Simulation summary

[HSE06 hybrid DFT] orthorhombic Mg₂InSbN₄ (space group Pmn2₁): calculated Eg (direct) = 2.28 eV